Simulation summary

| Compound | System | Functional | Remark | Result |
|---|---|---|---|---|
| amorphous multicomponent oxide with In, Ga and Zn cations in a mole ratio of 2:3:1 | O atom (neighbours Ga at 1.82 Å (which has 3 O), Zn at 1.97 Å (4 O), In at 2.26 Å (6 O); 1.74 Å from the defect) at an O vacancy (charge 0; the missing O was bonded to 1 In, 1 Ga and 1 Zn; nearest metals Ga at 1.4 Å, Zn at 2.0 Å, In at 2.0 Å, In at 3.3 Å and Zn at 3.4 Å) | LAK on r²SCAN geometries | such values missed their lab check; a learned potential made the glass | ¹⁷O quadrupole coupling constant (C_Q) 4.04 MHz; η$_{Q}$ 0.43 |
| amorphous multicomponent oxide with In, Ga and Zn cations in a mole ratio of 4:2:3 | O atom (bonded to 3 In at 2.05 to 2.12 Å), no defects, quench #3 | LAK on r²SCAN geometries | such values missed their lab check; a learned potential made the glass | ¹⁷O quadrupole coupling constant (C_Q) 4.11 MHz |